crystal & space group & theory & mean atomic volume [Å³ per atom] \\
\hline
Ba2HfZr2O8 & C2/m & MACE-MPA-0 (machine-learned potential) & 17.0 \\
orthorhombic Ni$_5$Al$_3$ & Cmmm & EAM (force field) & 11.2 \\
monoclinic TiWO$_3$ & C2/m & DFT-r2SCAN & 10.6 \\
monoclinic Co$_2$Ni$_2$CuRu$_2$ & Pm & DFT-PBEsol & 11.5 \\